Calculated properties

| compound | system | functional | remark | log10 of the uptake rate on W(110) over that on SiO2 (150 °C) | log10 of the uptake rate on W(110) over that on SiO2 (250 °C) | log10 of the uptake rate on W(110) over that on SiO2 (350 °C) |
|---|---|---|---|---|---|---|
| bare W(110) versus amorphous SiO2 with 4.1 OH per nm² | initial uptake of Hf(NO3)4 after the inhibitor bis(dimethylamino)dimethylsilane (100 Pa; a layer with a one-molecule gap in each cell wherever it stays), precursor at 10 Pa | transition-state theory on optB88-vdW//r2SCAN+rVV10 (no better than guessing on published processes) | r2SCAN+rVV10 missed its lab check on sticking probabilities; first steps on ideal surfaces, not a film's selectivity; one patch of a glass that a learned potential made; the slab has a lower form; this approach missed its lab check on selectivity; uptake on SiO2 may be too high; uptake on W(110) may be too high | 0.0 | 0.2 | 0.9 |